First-principles data

Within r2SCAN meta-GGA, a regular Ge-Ge bond with added H near the interface of GeO2 on Ge(001) (model 2) (0.0 Å into the Ge from interface 1) (remark: one site in one model; one charge is only metastable; the same calculation in HSE06 missed its lab check) is found to have a 0/-1 trap level above the germanium valence band edge of -0.04 eV.